Calculated properties

| compound | space group | system | theory | remark | result |
|---|---|---|---|---|---|
| PdPtSe4 | P2/m, no. 10 | neutral Pt-site vacancy, 24 atoms per supercell | optB88-vdW | doubtful: the cell, or its vacuum, may be too small for this result | density of electronic states g(E) within roughly 0.4 eV on either side of the Fermi level 0.452 states/eV per atom |
| (001) CuBa2O3 surface | Immm, no. 71 | film thickness 19.5 Å | PBEsol | doubtful | density of electronic states g(E) within roughly 0.2 eV on either side of the Fermi level 0.112 states/eV per atom |
| Ti3Ta3Ru4Cu2 | P-3m1 | Sc substituting for Ti (14-fold site), 16.7% Sc | PBE | - | density of electronic states g(E) within roughly 0.4 eV on either side of the Fermi level 0.593 states/eV per atom |
| SnHgNb3Ta3 | R3, no. 146 | - | SevenNet-l3i5 (machine-learned potential) | - | average volume per atom 18.9 A^3/atom |
| CaLi2 | Fd-3m, no. 227 | neutral Ca-site vacancy, 24-atom host supercell, Li-rich regime | PBEsol | - | energy of formation 0.94 eV |
| Ga2AlNP2 | Imm2 | (100) surface, 7.2 Å film | PET-OMat-S (machine-learned potential) | - | surface energy per unit area 0.78 J/m² |
| (001) Cr2VO6 surface | P4_2/mnm, no. 136 | film thickness 8.6 Å | rSCAN | - | max. atomic spin moment m_s 2.427 μB |
| orthorhombic CrVO4 | Cmcm | - | LDA | - | net spin moment 0.50 μB/atom |
| zinc-blende Si0.5Ge0.5 | - | - | GFN1-xTB (tight binding) | - | average volume per atom 23.1 A^3/atom |
| MoTaN2 | Pmm2, no. 25 | O substitutional on N (next to 2 Mo and 4 Ta), 25% O-doped | LAK | - | density of electronic states g(E) within roughly 0.4 eV on either side of the Fermi level 0.477 states/eV per atom |
| Ti5CN4 | R-3m, no. 166 | O substitutional on N (site 2 of 2), 8.33% O-doped | PBE | - | cell length a 3.021 angstrom; c-axis lattice parameter 37.03 angstrom; ⟨d⟩ from the doped site to its 6 NNs 2.241 angstrom; volume change per atom 0.494 % |
| AlGa4InN6 | P3m1, no. 156 | neutral Ga-site vacancy (site 2 of 4), 36 atoms per supercell | PBE | - | total spin moment per cell 3.001 μB; max. atomic spin moment m_s 0.485 μB |